At the ωB97M-V//ωB97X-D3(BJ) level, the electron-induced loss of a singly charged oxygen cation from gas-phase SeOBr₂ leaving neutral SeBr₂ and 2 free electrons (remark: not checked against measurements) shows a thermochemical reaction threshold ΔE(0 K) of 17.17 eV.